r2SCAN gives hydrogen interstitial defect in a-Ga-Sn-O, Ga/Sn = 1/1 (charge -1, H coordinated by Sn at 1.67 Å and Ga at 1.72 Å, nearest-neighbour O of H at 2.23 Å) (remark: a learned potential made the glass; this method's wavenumbers just missed their lab check) a highest-frequency H vibrational mode (harmonic) of 2306 cm-1 and a Bader charge of H of -0.40 e.